DFT results

Sr₂Au₆Ge₃ (P31m), zinc replacing gold (3-fold site), on 1 of 18 sublattice sites; rev-vdW-DF2; density of states within about 0.4 eV of the Fermi energy 0.393 states/eV per atom
Nb2SiSSe (P3m1); r²SCAN; density of states within about 0.4 eV of the Fermi energy 0.405 states/eV per atom
TeSO₄ (Cc), nitrogen replacing oxygen (site 2 of 4), on 1 of 16 sublattice sites; HSE; a 7.840 Å; b-axis lattice constant 12.57 Å; unit-cell edge length c 4.481 Å; average nearest-neighbor distance at the doped site 1.542 Å; atomic volume change ΔΩ/Ω0 2.233 %
tungsten digermanide (P6₂22); GGA-PBEsol; bulk modulus B 192 GPa
RhNi₄ (I4/mmm); MACE-MPA-0 (machine-learned potential); formation energy from the elements 0.0 eV/atom
Cs₂NaVF₆ (R-3m), chromium replacing vanadium (site 1 of 2), on 1 of 4 sublattice sites; GGA-PBEsol; total magnetization of the cell 9 μB; largest local spin magnetic moment μ_spin 2.507 μB
MgYRh(10-10) surface (P-62m), 18.8 Å thick layer; r²SCAN; γ_surf 1.2 J m⁻²
NbW₂Mo₄(100) surface (Fmmm), 7.9 Å thick layer; r²SCAN; average nearest-neighbour interatomic distance 2.544 Å; distance between the top and bottom atomic planes of the slab 6.303 Å; shortest interatomic distance 2.426 Å
PbCdSn2S4 (Pm); HSE (remark: doubtful: it includes the strain energy of another functional's geometry); formation energy from the elements -0.5 eV/atom
Zr₂MnPt₉ (P4/mmm), neutral platinum-site vacancy (site 3 of 4), cell size N_atoms = 24; r²SCAN; average outward movement of the atoms coordinating the defect site -0.023 Å; largest atomic shift in the host crystal 0.040 Å
La2PAs (R-3m), (11-20) surface, 6.4 Å film; r²SCAN; average nearest-neighbour interatomic distance 2.983 Å; distance between the top and bottom atomic planes of the slab 4.382 Å; shortest interatomic distance 2.945 Å
Y2Ni6B (Fm-3m), (111) surface, 17.8 Å film; LDA (remark: doubtful: it includes the strain energy of another functional's geometry); γ_surf 1.7 J m⁻²
zinc tungstate(010) surface (P2₁/c), 11.7 Å thick layer; GAM; electron affinity 4.6 eV
TiBr2 (C2/m); r²SCAN+D3(BJ); volume per atom 23 Å³ per atom
Li₄SrBi₂ (C2/m); GGA-PBEsol; volume per atom 24 Å³ per atom
Au₄GaSnSb₂(100) surface (I4/mmm), 5.6 Å thick layer; HSE; calculated energy gap 0.0 eV